FrAu (Pm-3m) was studied in HSE06, where its computed smallest valence-to-conduction band separation at the same k-point equals 1.83 eV and its computed electronic band gap Eg with SOC included equals 1.08 eV.
MgIn2SiN4 (No. 33) was studied in r2SCAN, where its computed smallest valence-to-conduction band separation at the same k-point equals 1.69 eV.
Sr2MgAlN3 (No. 19) was studied in r2SCAN, where its computed smallest valence-to-conduction band separation at the same k-point equals 2.41 eV.
PtAlCrSe4 (No. 11) was studied in r2SCAN+rVV10, where its computed smallest valence-to-conduction band separation at the same k-point equals 0.96 eV.
Within r2SCAN, Ac2PdSiO6 (P21/c) is found to have a computed smallest valence-to-conduction band separation at the same k-point of 2.57 eV.
Within HSE06, Mg2Sc3ZrON5 (No. 6) is found to have a computed smallest valence-to-conduction band separation at the same k-point of 2.00 eV and a computed electronic band gap Eg with SOC included of 2.00 eV.
Within HSE06, B1 silver bromide is found to have a computed smallest valence-to-conduction band separation at the same k-point of 3.77 eV. Experiment gives AgBr (phase not stated) a smallest direct gap of 4.44 eV (4.2 K, exciton peak plus binding energy, optical absorption).
LiCuMgCrO4 (No. 10) was studied in r2SCAN+U, where its computed smallest valence-to-conduction band separation at the same k-point equals 2.21 eV.
Within r2SCAN+U, Mg2CrRuO6 (No. 146) is found to have a computed smallest valence-to-conduction band separation at the same k-point of 0.99 eV.
CsRb2NaRu2O8 (No. 164) was studied in HSE06, where its computed smallest valence-to-conduction band separation at the same k-point equals 2.62 eV.
perovskite CoInO3 (No. 62) (spin-restricted) was studied in r2SCAN+U, where its computed smallest valence-to-conduction band separation at the same k-point equals 1.77 eV.
Within HSE06, CaZn3Fe8O16 (No. 5) is found to have a computed smallest valence-to-conduction band separation at the same k-point of 3.13 eV, a ρ_calc of 5.07 g/cm³ and an E_hull (compound itself excluded from the hull) of 24 meV per atom.
AgCo2O4 (No. 8) was studied in r2SCAN+U, where its computed smallest valence-to-conduction band separation at the same k-point equals 0.75 eV.
Within HSE06, Y6O6Te2ClF (No. 160) is found to have a computed smallest valence-to-conduction band separation at the same k-point of 1.29 eV and a computed electronic band gap Eg with SOC included of 0.90 eV.
Sr2VO4F (No. 7) was studied in r2SCAN, where its computed smallest valence-to-conduction band separation at the same k-point equals 3.93 eV.
MgBeSiC2 (No. 156) was studied in HSE06, where its computed smallest valence-to-conduction band separation at the same k-point equals 4.05 eV.
magnesium cyanamide (No. 122) was studied in HSE06, where its computed smallest valence-to-conduction band separation at the same k-point equals 5.78 eV.
Within HSE06, KMo3Si2O9 (No. 40) is found to have a computed smallest valence-to-conduction band separation at the same k-point of 2.31 eV.
Within HSE06, Rb3K11(Se3)(PO4)4 (No. 1) is found to have a computed smallest valence-to-conduction band separation at the same k-point of 2.12 eV and a computed electronic band gap Eg with SOC included of 2.11 eV.
SrFe4V2O12 (No. 160) was studied in r2SCANh, where its computed smallest valence-to-conduction band separation at the same k-point equals 2.82 eV, its ρ_calc equals 4.22 g/cm³ and its E_hull (compound itself excluded from the hull) equals 48 meV per atom.
Within HSE06, CaHg3As6O18Br2 (No. 2) is found to have a computed smallest valence-to-conduction band separation at the same k-point of 2.18 eV.
Within r2SCAN, LaGa3O6 (No. 61) is found to have a computed smallest valence-to-conduction band separation at the same k-point of 3.49 eV.
Ga2TiO4 (No. 10) was studied in r2SCAN, where its computed smallest valence-to-conduction band separation at the same k-point equals 1.86 eV.
Within r2SCAN+rVV10, Ge3As2Se3 (C2) is found to have a computed smallest valence-to-conduction band separation at the same k-point of 1.46 eV.